Simulation summary

Crystal  Case  Functional  Remark  Result
alpha-cristobalite SiO₂ (101) surface bearing 4.9 F per square nanometre  etch step (*O)3SiF + CF3(g) → (*O)2SiF• + *OCF3 (CF3• breaking the Si-O back bond, from the O side), periodic surface cell, 1.63 nm² in area  transition-state theory on RPBE//r2SCAN+rVV10  r2SCAN+rVV10 missed its lab check on barriers; semilocal DFT tends to lower or remove radicals' barriers  log10 of the pseudo-first-order rate constant in s⁻¹ per free site, from the gas at 1 Torr and 25 °C -60.6; log10 of the pseudo-first-order rate constant in s⁻¹ per free site, from the gas at 1 Torr and 250 °C -34.1; log10 of the pseudo-first-order rate constant in s⁻¹ per free site, from the gas at 1 Torr and 600 °C -19.7
(2×1) Si₀.₅Ge₀.₅(100) with one hydrogen atom chemisorbed on each atom of the surface dimers  etch step (*GeH)(*Si)2SiH + HF(g) → (*GeH)(*Si)SiHF + *SiH (HF breaking the Si-Si back bond), 1.22 nm² surface cell, reaction at Si breaking its 2.36 Å bond, initial-state bond distances 1.49 Å (H), 2.35 Å (Si), 2.36 Å (Si) and 2.46 Å (Ge)  transition-state theory on HSE06-D3(BJ)//r2SCAN+rVV10  r2SCAN+rVV10 missed its lab check on barriers; one random arrangement of the alloy  common logarithm of the rate in s⁻¹ per empty site for crossing the barrier from the gas at 1 Torr and 25 °C -21.8; common logarithm of the rate in s⁻¹ per empty site for crossing the barrier from the gas at 1 Torr and 250 °C -11.0; common logarithm of the rate in s⁻¹ per empty site for crossing the barrier from the gas at 1 Torr and 600 °C -5.1; log10 of the elementary-step rate constant in s⁻¹ from the adsorbed state at T = 25 °C -15.8; log10 of the elementary-step rate constant in s⁻¹ from the adsorbed state at T = 250 °C -3.9
amorphous Si₃N₄ functionalized with NH₂ (4.3/nm²) and NH (4.3/nm²)  etch step (*N)3Si(NH2) + HF(g) → (*N)2SiF(NH2) + *NH (HF breaking the Si-N back bond, with a neighbouring group of the surface as the proton's relay), at the Si atom initially coordinated to four N atoms at 1.73, 1.73, 1.79 and 1.79 Å, breaking the 1.79 Å bond, 1.16 nm² supercell  transition-state theory on HSE06-D3(BJ)//r2SCAN+rVV10  r2SCAN+rVV10 missed its lab check on barriers; a higher saddle may lie on the way; its edge-sharing tetrahedra may be unusually reactive; one patch of a glass that a learned potential made; one site of one small amorphous model; the surface is metastable, as it has a lower form  common logarithm of the rate in s⁻¹ per empty site for crossing the barrier from the gas at 1 Torr and 250 °C -4.6; common logarithm of the rate in s⁻¹ per empty site for crossing the barrier from the gas at 1 Torr and 600 °C -2.2; log10 of the elementary-step rate constant in s⁻¹ from the adsorbed state at T = 25 °C -14.5; log10 of the elementary-step rate constant in s⁻¹ from the adsorbed state at T = 250 °C -3.3; log10 of the elementary-step rate constant in s⁻¹ from the adsorbed state at T = 600 °C 2.6
Ge(110) surface with all other surface sites capped by H  reaction Ge2H6(g) → GeH3* + GeH3* (dissociative adsorption) at two bonded surface atoms (bare Ge and bare Ge), slab model with a 1.36 nm² lateral cell  transition-state theory on HSE06-D3(BJ)//r2SCAN+rVV10 with a ωB97M-V cluster correction  r2SCAN+rVV10 missed its lab check on barriers  lg(r/s⁻¹) per free surface site, gas → TS, 1 Torr, 300 °C -2.4; lg(r/s⁻¹) per free surface site, gas → TS, 1 Torr, 400 °C -1.8; lg(r/s⁻¹) per free surface site, gas → TS, 1 Torr, 500 °C -1.3; log10 k_ads→TS (k in s⁻¹) at 300 °C 4.3; log10 k_ads→TS (k in s⁻¹) at 400 °C 5.5; log10 k_ads→TS (k in s⁻¹) at 500 °C 6.4
clean Si(001)-(2×1)  reaction Si3H8(g) → Si3H7* + H* (dissociative adsorption) at the two atoms of one dimer (bare Si and bare Si), slab model with a 2.36 nm² lateral cell  transition-state theory on rev-vdW-DF2//r2SCAN+rVV10  r2SCAN+rVV10 missed its lab check on barriers; a lower path may exist  lg(r/s⁻¹) per free surface site, gas → TS, 1 Torr, 400 °C 3.0; lg(r/s⁻¹) per free surface site, gas → TS, 1 Torr, 600 °C 2.3; lg(r/s⁻¹) per free surface site, gas → TS, 1 Torr, 800 °C 1.9; lg(r/s⁻¹) per free surface site, gas → TS, 1 Torr, 1000 °C 1.6; log10 k_ads→TS (k in s⁻¹) at 400 °C 9.5; log10 k_ads→TS (k in s⁻¹) at 600 °C 10.0
α-AlF3(11-20)  ligand transfer F* + HCl → Cl* + HF, which hands Cl to a top Al atom (originally bonded to 5 F), 1.39 nm² cell  transition-state theory on rev-vdW-DF2//r2SCAN+rVV10  r2SCAN+rVV10 missed its lab check on barriers; a lower path may exist; the products lie above the transition state  log10 of the pseudo-first-order rate constant in s⁻¹ per free site, from the gas at 1 Torr and 250 °C 4.7; log10 of the pseudo-first-order rate constant in s⁻¹ per free site, from the gas at 1 Torr and 350 °C 4.3; log10 k_ads→TS (s⁻¹) at 150 °C, adsorbed state as reactant 8.1; log10 k_ads→TS (s⁻¹) at 250 °C, adsorbed state as reactant 9.1; log10 k_ads→TS (s⁻¹) at 350 °C, adsorbed state as reactant 9.7
HfO₂(1̄11) (monoclinic phase, bare surface)  etch step CCl4(g) → CCl3 (near the surface, with no covalent bond to it) + Cl (on 1 Hf), where the CCl3 is held as a cation (CCl4 breaking its C-Cl bond), periodic surface cell, 1.31 nm² in area  transition-state theory on RPBE//r2SCAN+rVV10  not checked against measurements; the saddle may be that of another motion  log10 of the pseudo-first-order rate constant in s⁻¹ per free site, from the gas at 1 Torr and 25 °C -21.6; log10 of the pseudo-first-order rate constant in s⁻¹ per free site, from the gas at 1 Torr and 250 °C -11.6; log10 of the pseudo-first-order rate constant in s⁻¹ per free site, from the gas at 1 Torr and 600 °C -6.1
clean Si(001)-2×1 with a single P atom immediately beneath the site  reaction SiH3CH3(g) → SiH2CH3* + H* (dissociative adsorption) at the two atoms of one dimer (bare Si and bare Si), slab model with a 2.36 nm² lateral cell  transition-state theory on rev-vdW-DF2//r2SCAN+rVV10  r2SCAN+rVV10 missed its lab check on barriers  lg(r/s⁻¹) per free surface site, gas → TS, 1 Torr, 400 °C 2.0; lg(r/s⁻¹) per free surface site, gas → TS, 1 Torr, 600 °C 2.0; lg(r/s⁻¹) per free surface site, gas → TS, 1 Torr, 800 °C 2.0; lg(r/s⁻¹) per free surface site, gas → TS, 1 Torr, 1000 °C 2.0; log10 k_ads→TS (k in s⁻¹) at 400 °C 9.7; log10 k_ads→TS (k in s⁻¹) at 600 °C 10.2
Ge(001)-(2×1):H surface, apart from the reacting sites  reaction Si2H6(g) → Si2H5* + H* (dissociative adsorption; Si2H5 goes to the Ge atom and H to the Sn atom) at the two atoms of one dimer (bare Ge and bare Sn), slab model with a 2.56 nm² lateral cell  transition-state theory on RPBE//r2SCAN+rVV10  r2SCAN+rVV10 missed its lab check on barriers; a lower path may exist  lg(r/s⁻¹) per free surface site, gas → TS, 1 Torr, 300 °C -8.5; lg(r/s⁻¹) per free surface site, gas → TS, 1 Torr, 400 °C -6.9; lg(r/s⁻¹) per free surface site, gas → TS, 1 Torr, 500 °C -5.7
H-covered silicon (001) surface with 2×1 periodicity, apart from the reaction site, containing one subsurface Sn atom just under the reaction site  reaction SiHCl3(g) → SiHCl2* + Cl* (dissociative adsorption) at the two atoms of one dimer (bare Si and bare Si), slab model with a 2.36 nm² lateral cell  transition-state theory on r2SCAN+rVV10  this method missed its lab check on barriers  lg(r/s⁻¹) per free surface site, gas → TS, 1 Torr, 400 °C 2.0; lg(r/s⁻¹) per free surface site, gas → TS, 1 Torr, 600 °C 1.9; lg(r/s⁻¹) per free surface site, gas → TS, 1 Torr, 800 °C 1.8; lg(r/s⁻¹) per free surface site, gas → TS, 1 Torr, 1000 °C 1.8; log10 k_ads→TS (k in s⁻¹) at 400 °C 10.4; log10 k_ads→TS (k in s⁻¹) at 600 °C 10.7